{"formula": "cubic Li2AcIn", "sg": "Fm-3m", "xc": "the RPA on the bulk modulus (on r2SCAN's orbitals)", "RPA bulk modulus [GPa]": 39.7}